DFT results

ordered Sc0.5In0.5N in R-3m
functional: r2SCAN
hole mass (harmonic mean over directions): 0.430 m_e

ordered Hf0.5Zr0.5GeO4 in C2/m
functional: r2SCAN
remark: doubtful
hole mass (harmonic mean over directions): 1.298 m_e

LiGeTaO5 in C2/c, +2.4% uniaxial strain along [010], other dimensions held
functional: PBE
remark: doubtful
hole mass (harmonic mean over directions): 3.443 m_e

TiSi2O6 in C2
functional: LAK
hole mass (harmonic mean over directions): 2.780 m_e

MgZnCl4 in C2/m, +1.6% biaxial strain in the (100) plane
functional: PBE+D3(BJ)
remark: doubtful
hole mass (harmonic mean over directions): 2.099 m_e

ordered CaZr0.5Ti0.5O3 in Amm2
functional: PBEsol
remark: doubtful
hole mass (harmonic mean over directions): 1.614 m_e

RbLiSe in F-43m
functional: PBE
remark: doubtful
hole mass (harmonic mean over directions): 2.529 m_e

ordered Ga0.5In1.5O3 in Cm, (001) in-plane biaxial strain of +2.4%, no out-of-plane cell relaxation
functional: PBE
remark: doubtful
hole mass (harmonic mean over directions): 1.919 m_e

NaBaZrBiO6 in P42/mmc
functional: PBE
remark: doubtful
hole mass (harmonic mean over directions): 2.118 m_e

ordered Ba0.5Sr0.5TiO3 in Fm-3m, under uniaxial strain of +0.5% in the [110] direction
functional: r2SCAN
remark: doubtful
hole mass (harmonic mean over directions): 1.171 m_e

Sc2AlBN4 in Pm, at the lattice parameters of Ga2AlBN4
functional: MS2
remark: doubtful
hole mass (harmonic mean over directions): 1.489 m_e

lonsdaleite (carbon), pressure: 6 GPa
functional: GFN1-xTB (tight binding)
hole mass (harmonic mean over directions): 0.546 m_e
measured: C (diamond, Fd-3m): hole mass = 1.1 m_e (single crystal, 1e+16 carriers per cm³, 300 K, type IIb, p-type, optical)

W4S7Te in Cm
functional: GLLB-SC
hole mass (harmonic mean over directions): 0.772 m_e

lead scandium niobate (Pb2ScNbO6) in Pmm2
functional: PBE
remark: doubtful
hole mass (harmonic mean over directions): 0.536 m_e

Rb2LiBiCl6 in P4/mmm
functional: PBE+D3(BJ)
hole mass (harmonic mean over directions): 0.205 m_e

CdPbSeTe in P3m1
functional: PBEsol
hole mass (harmonic mean over directions): 0.378 m_e